Simulation summary

formula; case; method; mean distance to the nearest neighbour [Å]; height between the outermost atoms [Å]; distance from a replaced site to the nearest atom of the rest of the film [Å]
Cr4Ru; (100) surface slab, parent-cubic {210} orientation, thickness of about 10 Å, with replacement of the outermost chromium by tungsten; PBEsol; 2.401; 8.801; 2.451